DFT results

| compound | space group | case | theory | result |
|---|---|---|---|---|
| orthorhombic Rb₄Li₂BiSb | Amm2, no. 38 | - | HSE06 hybrid DFT | highest phonon frequency at q = 0 for the cell used in the calculation 425.1 cm-1; formation energy referenced to the Cmcm phases of Rb₂LiBi and Rb₂LiSb 0.322 meV atom⁻¹ |
| monoclinic CO₂ | C2, no. 5 | - | r2SCAN meta-GGA | highest phonon frequency at q = 0 for the cell used in the calculation 1316 cm-1 |
| monoclinic InBiS₂ | C2/m, no. 12 | pressurized to 2 GPa | SevenNet-l3i5 (machine-learned potential) | highest phonon frequency at q = 0 for the cell used in the calculation 364.4 cm-1 |
| orthorhombic Rb₂PdSe₂ | Immm, no. 71 | - | GGA-PBEsol | highest phonon frequency at q = 0 for the cell used in the calculation 234.1 cm-1 |